{"formula": "MoS₂", "case": "2D form, +1.6% uniaxial strain in its plane, at right angles to a shortest lattice vector, other dimensions held", "xc": "DFT-PBE", "energy relative to the unstrained cell [meV/atom]": 2.709, "uniaxial stress, positive in tension [N/m]": 1.998}